First-principles data

formula, symmetry, system, theory, remark, result, measured
Ir2Pt2GeSi3, Pm, +2% biaxial strain in the (001) plane, PET-OMat-S (machine-learned potential), -, strain energy 10.36 meV atom⁻¹; average of the two in-plane principal stresses (tension taken as positive) 5.305 GPa, -
Ge2Al2Te5, P-3m1, -2.4% biaxial strain in the (0001) plane, rev-vdW-DF2, -, strain energy 9.939 meV atom⁻¹; average of the two in-plane principal stresses (tension taken as positive) -2.481 GPa, -
ordered Cd0.5Zn0.5O, "Cm, No. 8", -, PET-MAD-S 1.6+D3(BJ) (machine-learned potential), -, V/N 13.7 A^3/atom, -
CuIn4, I4/mmm, -3% uniaxial strain along [100], PBE, -, V/N 23.6 A^3/atom, -
Ti3Ni3SiGe2, "P-62m, No. 189", -, PET-OMat-S (machine-learned potential), -, min. optical phonon freq. at Γ (imag. as negative) 95.26 cm-1, -
Ga3Sb2As, "P3m1, No. 156", -, optB86b-vdW, -, "near-Fermi-level density of states (DOS, window half-width ≈ 0.2 eV) 0.040 states/eV per atom", -
ordered Zr0.5Hf0.5C, "P4/mmm, No. 123", -, PBE, -, V/N 12.8 A^3/atom, -
CuSn3, "C2/m, No. 12", external pressure of 6 GPa, r2SCAN, -, "near-Fermi-level density of states (DOS, window half-width ≈ 0.2 eV) 0.408 states/eV per atom", -
PbBi2Se4, -, "two-dimensional structure, +3% in-plane uniaxial strain perpendicular to the shortest lattice vector, other dimensions fixed", r2SCAN, -, ⟨dNN⟩ 2.951 Å; vertical distance between the top and bottom atoms 10.44 Å; shortest Pb nearest-neighbour distance 3.067 Å; maximum distance from Pb to its first-shell neighbors 3.081 Å, -
rutile GeO2, "P4_2/mnm, No. 136", -, MS2, doubtful: it includes the strain energy of another functional's geometry, formation energy from the elements -1.72 eV per atom, "formation enthalpy = -580.2 kJ/mol (crII, 298.15 K)"
bcc Fe, Im-3m, -, PBEsol, -, ΘD (elastic) 528.2 K, "Debye temperature = 453 K (calorimetric, heat capacity Debye fit)"
ordered In0.25Ga0.5Al0.25Sb, "Pmm2, No. 25", -2.4% equibiaxial strain in (001), LDA, -, V/N 29.0 A^3/atom, -
γ-TiH, P42/mmc, -, r2SCAN, without LO-TO splitting, highest-frequency Γ mode without LO–TO splitting 1437 cm-1, -
InB4As5, "R3m, No. 160", -, rev-vdW-DF2, -, formation energy from the elements 0.09 eV per atom, -
GeHf2O6, C222, "+1.5% biaxial strain in the (100) plane, other dimensions held", PBE, -, "min. optical phonon freq. at Γ (imag. as negative) 56.20 cm-1; orientationally averaged electronic relative permittivity εr,∞ 2.628; static refractive index n(0) averaged over directions 1.621", -
HfMo2Se6, "P-3m1, No. 164", -, LDA, doubtful: it includes the strain energy of another functional's geometry, formation energy from the elements -0.69 eV per atom, -
Mo4N3, "I4/mmm, No. 139", -, PBE, doubtful: it includes the strain energy of another functional's geometry, formation energy from the elements -0.20 eV per atom, -
ordered Ta0.5Nb0.5Si, "R-3m, No. 166", -, optB86b-vdW, -, "near-Fermi-level density of states (DOS, window half-width ≈ 0.2 eV) 0.644 states/eV per atom; mean carrier speed at the Fermi energy 4.848 10⁵ m/s", -
PbSrTi2O6, "Pmm2, No. 25", -, PBE, doubtful, harmonic mean of the directional hole effective masses 1.475 m0, -
Hf3Zr3SiC2N3, Cm, "+1.6% biaxial strain in the (001) plane, other dimensions held", PET-OMat-S (machine-learned potential), -, strain energy 9.734 meV atom⁻¹; average of the two in-plane principal stresses (tension taken as positive) 6.951 GPa, -
4H-ZnS, "P6_3mc, No. 186", -1.5% equibiaxial strain in (0001), HSE06@PBE, -, calculated band gap 3.38 eV, "unstrained ZnS (4H, P63mc): band gap = 3.85 eV"
W2CTa, "R-3m, No. 166", -, PBEsol, -, formation energy from the elements 0.00 eV per atom, -
In6PAs5, "P3m1, No. 156", -, SevenNet-l3i5 (machine-learned potential), -, shear modulus (VRH average) 22.96 GPa; polycrystalline Young's modulus (Hill) 59.68 GPa; elastic stiffness c11 82.65 GPa; elastic stiffness c12 34.61 GPa; elastic stiffness c13 31.09 GPa; elastic stiffness c33 88.13 GPa, -
Li7TaO6, R3, -1% uniaxial strain along [0001], HSE06@PBE, -, calculated smallest direct gap 6.742 eV, -
Ba2InSbO6, "P4/mmm, No. 123", -, PET-MAD-S 1.6 (machine-learned potential), -, shear modulus (VRH average) 80.87 GPa; polycrystalline Young's modulus (Hill) 201.6 GPa; elastic stiffness c11 274.9 GPa; elastic stiffness c12 77.24 GPa; elastic stiffness c13 70.45 GPa; elastic stiffness c33 215.3 GPa, -
YLuO3, "P3m1, No. 156", +1.5% equibiaxial strain in (0001), LAK, -, calculated smallest direct gap 4.785 eV, -
chalcopyrite CdSiAs2, -, -, PBEsol, -, melting point 889.6 K, "melting point = 857 °C, or 1130 K (or peritectic or liquidus temperature)"
MoFe2B4, "Immm, No. 71", "ε_[010] = -1.5%, uniaxial", PBEsol, -, maximum distance from B to its first-shell neighbors 2.055 Å; mean strain normal to the load axis 0.531 %, -
Cu3In5Al, P3m1, -, PBE, -, "near-Fermi-level density of states (DOS, window half-width ≈ 0.2 eV) 0.326 states/eV per atom", -
WNb3, P4/mmm, -, PBEsol, -, "near-Fermi-level density of states (DOS, window half-width ≈ 0.2 eV) 1.085 states/eV per atom; mean carrier speed at the Fermi energy 5.611 10⁵ m/s; shear modulus (VRH average) 39.91 GPa; polycrystalline Young's modulus (Hill) 112.7 GPa; elastic stiffness c11 266.7 GPa; elastic stiffness c12 209.5 GPa", -
VMoO5, I4mm, -, PBE, -, calculated band gap 0.00 eV, "VMoO5 (P4/n): optical gap = 0.9 eV (direct allowed extrapolation, lower of two edges, photoacoustic spectroscopy)"
ScGaAl2O6, "R3, No. 146", -, revPBE, -, formation energy from the elements -2.61 eV per atom, -